First-principles data

SnAlMn4WTa (space group R3m, #160) by r²SCAN -> volume 15.3 Å³/atom
HfLaO (space group Pbcm, #57) by r²SCAN -> volume 19.5 Å³/atom
Ir3Ru (space group P6_3/mmc, #194) by r²SCAN -> volume 14.1 Å³/atom
Pd3In (space group P63/mmc) by r²SCAN -> volume 16.0 Å³/atom
CaAlO2 (space group Imma) by r²SCAN -> volume 12.9 Å³/atom
Al2BN3 (space group C2, #5) by r²SCAN -> volume 8.9 Å³/atom
CrPtYO5 (space group P-1, #2) by r2SCAN+U -> volume 10.9 Å³/atom
TeSO (space group P-1, #2) by r2SCAN+rVV10 -> volume 21.0 Å³/atom